First-principles data

Task: estimate the ωB97M-V//ωB97X-D3(BJ) result for the gas-phase dissociative electron attachment e⁻ + SiF2(OMe) → SiF2⁻ + OCH3 (remark: not checked against measurements).
Answer: thermochemical threshold energy at 0 K 2.41 eV

Q: What does RPBE//PBE0-D3(BJ) give for the gas-phase reaction CH3CH2I → C2H4 + HI (remark: the same calculation in ωB97M-V missed its lab check on main-group barriers)?
A: The activation enthalpy at 298 K (one step) is 185.6 kJ/mol.

Q: What does RPBE on r2SCAN geometries give for nickel on the carbon site (NiC) in trigonal W<sub>2</sub>C (P-31m) (energetically preferred inequivalent site, rich-limit μ set by the bulk elements or by vacancies forming spontaneously, secondary compounds excluded) (remark: not checked against measurements)?
A: The solution energy (W-rich, Ni from bulk Ni) is 3.41 eV and the solution energy (C-rich, Ni from bulk Ni) is 3.51 eV.

Q: What does r2SCAN-D4/SMD//B3LYP-D4 give for the aqueous cleavage of the Si-O bond of Si(OSiH3)(OH)2-OSiH3 (a cluster model of SiO2) by water (helped by F⁻) (3 further explicit waters, etchant at 1 mol/L, an alternative to the lowest path found, associative path) (remark: this method missed its lab check)?
A: The Gibbs energy barrier at 25 °C (largest rise from the reactants or any minimum reached first) is 66.5 kJ/mol.

Q: What does ωB97M-V//ωB97X-D3(BJ) give for I loss from SnClI<sub>2</sub>⁺ to give SnClI⁺ in the gas phase (remark: not checked against measurements)?
A: The dissociation energy at 0 K is 2.02 eV.

Q: What does rev-vdW-DF2 give for S-substitutional O in freestanding ML 1T-HfS<sub>2</sub>?
A: The most stable charge with Fermi level in mid gap is 0.00 e.

Q: What does harmonic transition-state theory on optB88-vdW//rev-vdW-DF2 give for the reaction Al(acac)* → Al* + acac* on Al/Co-terminated CoAl(110) (acac: acetylacetonate) (remark: the same calculation in rev-vdW-DF2 missed its lab check on barriers)?
A: The log10 of the forward rate constant in s⁻¹ (200 °C) is -6.0, the log10 of the forward rate constant in s⁻¹ (300 °C) is -2.7, the log10 of the forward rate constant in s⁻¹ (400 °C) is -0.5 and the log10 of the backward rate constant in s⁻¹ (300 °C, per site at unit coverages) is 8.2.

Task: estimate the transition-state theory on RPBE//r2SCAN+rVV10 result for the reaction H2(g) + Cl* → H* + HCl(g) (exchange with a surface group; the two bonds swap partners) at a surface Si atom on chlorine-passivated silicon (001) 2×1 surface at −3.0% strain parallel to the surface (periodic surface cell, 2.22 nm²) (remark: not checked against measurements).
Answer: log10 of the rate of crossing the barrier in s⁻¹ (from the gas at 1 Torr, per free site, 400 °C) -12.3, log10 of the rate of crossing the barrier in s⁻¹ (from the gas at 1 Torr, per free site, 600 °C) -8.5, log10 of the rate of crossing the barrier in s⁻¹ (from the gas at 1 Torr, per free site, 800 °C) -6.2 and log10 of the rate of crossing the barrier in s⁻¹ (from the gas at 1 Torr, per free site, 1000 °C) -4.5

Q: What does ωB97X-D3(BJ) give for the gas-phase oxidative addition Ru(chd)(CO)2 + SiH4 → RuH(SiH3)(chd)(CO)2 (chd: 1,3-cyclohexadiene) (remark: the bond is only partly broken in the product)?
A: The Hirshfeld charge on the Ru in the product is 0.26 e.

Task: estimate the PBE0-D3(BJ)//ωB97X-D3(BJ) result for the gas-phase dissociation Cu(acac)(SMe2) → Cu(SMe2) + acac (acac: acetylacetonato) (remark: not checked against measurements).
Answer: bond dissociation energy at 0 K 4.06 eV

Q: What does r2SCAN+rVV10 give for interstitial H at the coincidence interface of Al-terminated θ-CuAl2(001) with two sheets of graphene (most stable site, one solute atom per 1.08 nm², matched at 3:20 surface cells, rotated by 15°, graphene strained by 3.5% and -0.4%) (remark: an idealized interface, with no sites tried inside the graphene)?
A: The shortest H-Al distance from the solute is 1.74 Å and the Voronoi volume of the H solute is 15.0 Å³.

Task: estimate the ωB97M-V//ωB97X-D3(BJ) result for the gas-phase reaction MoO2Br2 + Si(OSiH3)3 → MoOBr2 + Si(O)(OSiH3)3 (second reactant: a molecular model of an E′ centre, which is a threefold Si with an unpaired electron; surface modeled: silica) (remark: not checked against measurements; the pair has a much lower bound form, so the molecule may stay on the site instead).
Answer: reaction enthalpy at 298 K 53.2 kJ/mol, Gibbs energy of reaction at 100 °C and 1 bar 43.5 kJ/mol, Gibbs energy of reaction at 200 °C and 1 bar 41.2 kJ/mol, Gibbs energy of reaction at 300 °C and 1 bar 38.9 kJ/mol and Gibbs energy of reaction at 400 °C and 1 bar 36.7 kJ/mol

Task: estimate the scalar-relativistic r2SCAN result for the isolated neutral Ni–Ru diatomic system (sign convention: + for a positive Ru end, state: lowest found).
Answer: dipole moment (0.7 Å apart) 2.38 D, dipole moment (0.8 Å apart) 2.35 D, dipole moment (0.9 Å apart) 2.11 D, dipole moment (1 Å apart) 1.98 D, dipole moment (1.1 Å apart) 1.93 D and dipole moment (1.2 Å apart) 1.88 D

Task: estimate the PBEsol on HSE06 geometries result for interstitial H (charge +1; 3.0 Å into the amorphous SiO2 from the interface; nearest its centre are H at 0.0 Å, O at 1.0 Å and O at 1.8 Å) in a stack of Si<sub>0.75</sub>Ge<sub>0.25</sub>(110)/SiO<sub>2</sub> heterostructure with the Si<sub>0.75</sub>Ge<sub>0.25</sub> epitaxially strained to Si (remark: atoms' shifts narrowly missed their lab check; one small model of the interface).
Answer: initial-state O 1s binding-energy shift caused by the defect (one atom 1.0 Å from the defect's centre) 3.24 eV, initial-state O 1s binding-energy shift caused by the defect (one atom 1.8 Å from the defect's centre) 1.28 eV, initial-state Si 2p binding-energy shift caused by the defect (one atom 2.4 Å from the defect's centre, the lower in value of 2 sorts there) 1.35 eV, initial-state Si 2p binding-energy shift caused by the defect (one atom 2.4 Å from the defect's centre, the higher in value of 2 sorts there) 1.42 eV, initial-state O 1s binding-energy shift caused by the defect (one atom 2.7 Å from the defect's centre) 0.57 eV and initial-state O 1s binding-energy shift caused by the defect (one atom 2.8 Å from the defect's centre, the lower in value of 2 sorts there) 0.89 eV

Task: estimate the r2SCAN ΔSCF on r2SCAN+rVV10 geometries result for a C atom (in C10H26HfN3; bonded to 3 H and C; one of 5 alike) of the adsorbed product of the step O-Hf(NEt2)3* → O-Hf(NHEt)(NEt2)2* + CH2=CH2 (earlier: Hf(NEt2)4 binds at O-H and loses NEt2 as HNEt2) on hydroxylated α-cristobalite SiO<sub>2</sub>(101) (single silanols, 4.9 OH/nm²) (0.61 nm⁻² coverage) (remark: not checked against measurements; the product may have lower forms).
Answer: core-level C 1s binding-energy shift (relative to C bonded to 3 H and C in gaseous Hf(NEt2)4) -0.06 eV, initial-state part of the C 1s shift (relative to C bonded to 3 H and C in gaseous Hf(NEt2)4) 0.47 eV and final-state (screening) part of the C 1s shift (relative to C bonded to 3 H and C in gaseous Hf(NEt2)4) -0.53 eV

Task: estimate the HSE06 on r2SCAN geometries result for an O atom (bonded to 1 In, 1 Ga and 2 Zn; 2.81 Å from the defect) at an O vacancy holding one H (charge +1; as H on metal; the missing O was bonded to 1 In, 1 Ga and 1 Zn; nearest metals Ga at 1.7 Å, Zn at 1.9 Å, In at 2.9 Å, Zn at 3.5 Å and Ga at 3.5 Å) in amorphous In-Ga-Zn oxide (In:Ga:Zn = 1:2:1) (remark: such values missed their lab check; a learned potential made the glass; includes a lasting rearrangement of the glass).
Answer: quadrupole coupling C_Q of ¹⁷O 2.81 MHz